The reaction SiH3Cl(g) → SiH2Cl* + H* (dissociative adsorption) at the two atoms of one dimer (bare Si and bare Si) on Si(001)-(2×1):H surface, apart from the reacting sites (lateral cell area of 2.36 nm²) was studied in transition-state theory on HSE06-D3(BJ)//r2SCAN+rVV10 with a ωB97M-V cluster correction (remark: r2SCAN+rVV10 missed its lab check on barriers), where its log10 of the rate constant in s⁻¹ from the adsorbed state at 800 °C equals 11.5 and its log10 of the rate constant in s⁻¹ from the adsorbed state at 1000 °C equals 11.6. A defect pair of a gallium-on-indium substitution and an indium-site vacancy in c-indium oxide (charge 0, spin 1/2, on the In site with 6 O at a mean 2.19 Å and the In site with 6 O at a mean 2.19 Å, about C1 symmetry, nucleus: O with 1 O at 1.31 Å and 2 In at 2.44 to 2.47 Å, 1.31 Å from the atom with the most spin) was studied in DD-PBE0 on HSE06 geometries (remark: the sign means little, as η is near 1), where its C_Q(¹⁷O) equals -13.9 MHz. NiBi3 in Pnma, No. 62 (r²SCAN geometry, b < a < c setting) was studied in PBEsol + Boltzmann transport with a constant mean free path (remark: the same calculation in r2SCAN missed its lab check; without dispersion, so weakly bound layers or chains may lie too far apart; so anisotropic that a polycrystal's value can lie far from the mean), where its apparent charge-carrier density from the modulus of the mean Hall constant at 295 K equals 1.76 ×10²² cm⁻³ and its Hall-effect mobility at 295 K per nm of carrier mean free path equals 1.58 cm2/V·s. Within optB88-vdW//rev-vdW-DF2, CNH2* → NH2* + C* on Cu(111) (remark: the same calculation in rev-vdW-DF2 missed its lab check) is found to have a forward activation barrier from the adsorbed reactant of 2.38 eV.